{"compound": "a-SiO2 slab with 4.1 surface OH per nm²", "system": "reaction O-H* + HfCpCl3 → O-HfCl3* + CpH (HfCpCl3 = trichloro(cyclopentadienyl)hafnium), 1.45 nm² supercell", "method": "ωB97M-V//r2SCAN+rVV10", "remark": "r2SCAN+rVV10 missed its lab check on barriers; one patch of a glass that a learned potential made; the reference surface relaxed to a lower form; the slab has a lower form", "transition-state energy (relative to the separated reactants) [eV]": 0.12}
{"compound": "GaEt3 adsorbed on TiN(111), with a full layer of NH in the places of the next N", "system": "molecular adsorption, coverage 1.08 nm⁻²", "method": "vdW-DF2", "remark": "not checked against measurements; an idealized termination", "adsorption energy (negative if bound) [eV]": -0.75}
{"compound": "monoclinic (P21/c) Hf0.5Zr0.5O2 with Gd on 6.25% of the cation sites and compensating vacancies on 1.56% of the O sites", "system": "clamped to the polar phase's (001) plane at +1% biaxial strain, in its own lowest orientation, one quasi-random Hf15Zr15Gd2O63 cell", "method": "GGA-PBEsol", "remark": "not checked against measurements", "energy relative to the polar Pca21 film [meV per formula unit]": -40.3}
{"compound": "gaseous Ta(OMe)4⁻", "system": "singlet, anion of: tetramethoxotantalum", "method": "ωB97X-D3(BJ)", "Hirshfeld charge on the Ta atom [e]": 0.28, "Hirshfeld charge on each methoxo ligand [e]": -0.32}
{"compound": "clean (111) facet of Cu", "system": "reaction Hf(OtBu)4 → Hf(OtBu)3* + OtBu* (Hf(OtBu)4 = tetrakis(tert-butoxo)hafnium) at a full inhibitor layer of pyridine (bound by pyridine → C5H4N* + ½ H2; 4.7 per nm²), lateral cell area 1.48 nm², under 10 Pa of gas", "method": "transition-state theory on rev-vdW-DF2//r2SCAN+rVV10", "remark": "not checked against measurements; a surface atom is drawn up, over an unknown barrier; from a constrained structure, not a true saddle; with estimated vibrations", "log10 of the rate constant of the reaction from the adsorbed state in s⁻¹ (250 °C)": -25.9}
{"compound": "water-induced Si–F bond rupture facilitated by HF in Si(OSiH3)(OH)2–F (a cluster mimicking fluorinated SiO2) under aqueous conditions", "system": "extra explicit waters: 3, etchant: 1 M, mechanism: associative", "method": "LC-ωPBE-D3(BJ)/SMD//B3LYP-D4", "remark": "this method missed its lab check", "Gibbs energy barrier at 25 °C (largest rise from the reactants or any minimum reached first) [kJ/mol]": 76.5, "log10 of the Eyring rate per bond in s⁻¹ (25 °C, 1 mol/L of etchant)": -0.6}
{"compound": "gaseous TeO(OH)2", "system": "name: dihydroxooxotellurium", "method": "ωB97M-V//ωB97X-D3(BJ)", "change in the cation's energy on relaxing from the neutral's geometry [eV]": -0.43}
{"compound": "fluorine-passivated wurtzite ZnO(10-10) with 11.9 fluorine atoms per nm²", "system": "reaction ZnH* + F* + SiH4(g) → ZnH2* + SiH3F(g) at a top Zn atom (originally bonded to 4 F and 1 O), 1.34 nm² surface cell", "method": "HSE06-D3(BJ)//r2SCAN+rVV10", "remark": "not checked against measurements; a state may be metastable; the surface is metastable, as it has a lower form", "reaction energy of the ligand's uptake [eV]": -0.47}